{"compound": "homogeneous gas-phase silylation step Rh(CH2CHCH2)3 + SiH2Cl2 → Rh(CH2CHCH2)2(SiHCl2) + CH3CHCH2", "method": "transition-state theory with Eckart tunneling on PBE0-D3(BJ)//ωB97X-D3(BJ)", "remark": "not checked against measurements", "log10 of the rate constant in cm³ molecule⁻¹ s⁻¹ (100 °C, high-pressure limit)": -18.0, "log10 of the rate constant in cm³ molecule⁻¹ s⁻¹ (200 °C, high-pressure limit)": -17.4, "log10 of the rate constant in cm³ molecule⁻¹ s⁻¹ (300 °C, high-pressure limit)": -17.0, "log10 of the rate constant in cm³ molecule⁻¹ s⁻¹ (400 °C, high-pressure limit)": -16.7}